Computed values

DFT-r2SCAN run on ordered Cd0.5Hg0.5Te [P4/mmm] (remark: doubtful: it includes the strain energy of another functional's geometry) finished: mixing enthalpy with respect to Fm-3m CdTe and Fm-3m HgTe = 1.773 meV/atom
DFT (LDA) run on ordered Cd0.25Hg0.75Te [Pm-3m] (remark: doubtful: the cell and its end members may not have kept one structure) finished: mixing enthalpy with respect to Fm-3m CdTe and Fm-3m HgTe = 0.512 meV/atom